r2SCAN meta-GGA run on cubic La4Ge3 in I-43d finished: absorptive part of the interband relative permittivity at 0.5 eV = 16, absorptive part of the interband relative permittivity at 0.75 eV = 32, absorptive part of the interband relative permittivity at 1 eV = 27, absorptive part of the interband relative permittivity at 1.25 eV = 23, absorptive part of the interband relative permittivity at 1.5 eV = 19, absorptive part of the interband relative permittivity at 2 eV = 15
r2SCAN meta-GGA run on rhombohedral Ti2CSe in R3m finished: absorptive part of the interband relative permittivity at 0.5 eV = 54, absorptive part of the interband relative permittivity at 0.75 eV = 43, absorptive part of the interband relative permittivity at 1 eV = 30, absorptive part of the interband relative permittivity at 1.25 eV = 24, absorptive part of the interband relative permittivity at 1.5 eV = 22, absorptive part of the interband relative permittivity at 2 eV = 14
r2SCAN+rVV10 run on cubic CaLa6Te8 in Fm-3m finished: absorptive part of the interband relative permittivity at 3 eV = 4.7, absorptive part of the interband relative permittivity at 5 eV = 9.6
r2SCAN meta-GGA run on Y2Pd2Sn in Cmmm finished: absorptive part of the interband relative permittivity at 3 eV = 12, absorptive part of the interband relative permittivity at 5 eV = 8.8